According to r2SCAN+rVV10, CsLiMnSe2 in I-4m2 has a V/N of 26.3 Å^3/atom.
At the r2SCAN+rVV10 level, RbFeSe2 in C2/c shows an enthalpy of formation of -0.93 eV atom⁻¹.
According to r²SCAN, CeFe4B4 in P42/n has a crystallographic density D_x of 7.10 g/cc, an energy above the lowest-energy combination of other phases of 58 meV per atom, a crystal binding energy relative to isolated atoms of 5.58 eV atom⁻¹ and a total DOS at the Fermi energy of 0.88 per eV per atom.
At the r²SCAN level, C15 NaPt2 shows a crystallographic density D_x of 12.98 g/cc, a crystal binding energy relative to isolated atoms of 4.58 eV atom⁻¹ and a total DOS at the Fermi energy of 0.35 per eV per atom.
According to r²SCAN, sodium tetrachloroberyllate in Fddd has an enthalpy of formation of -1.90 eV atom⁻¹. As measured, Na2BeCl4 (phase not stated) has a formation enthalpy of -1324.2 kJ/mol (298 K).
According to r2SCAN+U fit to orders, lithium iron(III) oxide in Pmc2_1 (transition: Néel) has a T_N^MF (total-energy mapping) of 1005 K, a Weiss constant from a fit to ordered spin states of -1043 K, a magnon bandwidth from energy mapping of 104 meV and a magnon speed from a fit to the energies of magnetic configurations of 36.6 km s⁻¹.
According to an optimally tuned hybrid with spin-orbit coupling, SnP2Se6 in R3 has a calculated E_gap of 1.56 eV.
According to r²SCAN, AlHTe in Cmc2_1 has a V/N of 23.7 Å^3/atom.
According to HSE, CaVSi2O6 in C2/c has a maximum magnetic moment on an individual atom of 2.23 Bohr magnetons, a spontaneous magnetization of 0.00 T and an energy by which FM order is favored over the best competing order of -69 meV per magnetic atom.
According to GGA-PBE, Hf2Ir2Bi in P4/mbm has a crystallographic density D_x of 15.86 g/cc, an energy above the lowest-energy combination of other phases of 125 meV per atom, a crystal binding energy relative to isolated atoms of 6.64 eV atom⁻¹ and a total DOS at the Fermi energy of 0.44 per eV per atom.
At the r2SCAN+rVV10 level, Ag2ZnSe2 in P2_1 shows a crystallographic density D_x of 6.92 g/cc, an energy above the lowest-energy combination of other phases of 51 meV per atom, a crystal binding energy relative to isolated atoms of 3.04 eV atom⁻¹ and a total DOS at the Fermi energy of 0.01 per eV per atom.
According to HSE, monoclinic sodium yttrium chloride has a calculated E_gap of 6.67 eV.
According to r2SCAN+rVV10, MnO(OH)·H2O in P2_1 has a calculated E_gap of 1.60 eV.
According to r²SCAN, Ni4BeAl in P4/mmm has an elastic shear modulus of 104 GPa and a Young's modulus of 266 GPa.
At the r²SCAN level, Mg13TlPb5 in P3m1 shows a crystallographic density D_x of 5.28 g/cc, an energy above the lowest-energy combination of other phases of 33 meV per atom, a crystal binding energy relative to isolated atoms of 2.14 eV atom⁻¹ and a total DOS at the Fermi energy of 0.15 per eV per atom.
According to r²SCAN, Eu2AlO3N in I4mm has a calculated E_gap of 0.00 eV.
According to r²SCAN, CeY2As3 in P-3m1 has a V/N of 25.8 Å^3/atom.
At the GGA-PBE level, Na3TaO4 in P2/c shows an enthalpy of formation of -2.28 eV atom⁻¹.
At the r²SCAN level, CoNi8In5 in Amm2 shows an enthalpy of formation of -0.09 eV atom⁻¹.
At the r2SCAN+U+rVV10 level, Cs2LiMoCl6 in P-3m1 shows a calculated E_g^dir of 3.91 eV.
At the r²SCAN level, La3Rh4Ge4 in Immm shows a magnetic moment per atom of 0.00 Bohr magnetons per atom.
According to r2SCAN+U, α-Sr2VO4 in I4/mmm has a crystallographic density D_x of 5.14 g/cc and an energy above the lowest-energy combination of other phases of -20 meV per atom.
At the HSEsol level, Cs2TlAcI6 in Fm-3m shows an enthalpy of formation of -1.48 eV atom⁻¹.
At the r²SCAN level, Mg2SbH in R-3m shows an enthalpy of formation of -0.34 eV atom⁻¹.
At the r²SCAN level, Sr2Fe3O6Br in Fmm2 shows a magnetic moment per atom of 0.00 Bohr magnetons per atom.
According to r²SCAN, ZrTiCo4 in R-3m has a maximum magnetic moment on an individual atom of 1.58 Bohr magnetons, a spontaneous magnetization of 0.59 T and a spin polarization ratio at the Fermi energy (absolute value) of 0.0 %.
According to r²SCAN, Cr2(CN2)3 in R-3c has a crystallographic density D_x of 3.05 g/cc, an energy above the lowest-energy combination of other phases of 51 meV per atom and a crystal binding energy relative to isolated atoms of 5.59 eV atom⁻¹.
At the r²SCAN level, rubidium tetrafluoroberyllate in Pnma shows a magnetic moment per atom of 0.00 Bohr magnetons per atom.
According to r²SCAN, LaInH in P4/mmm has an enthalpy of formation of -0.46 eV atom⁻¹.
At the r²SCAN level, KBa2OsO6 in P2_1/c shows a V/N of 16.2 Å^3/atom.
According to r²SCAN, Mn3O2F2 in C2/m has an enthalpy of formation of -2.20 eV atom⁻¹.
According to r²SCAN, NaSi2BO6 in C2 (remark: without LO-TO splitting) has an ω_max(Γ) of 1184 cm^-1.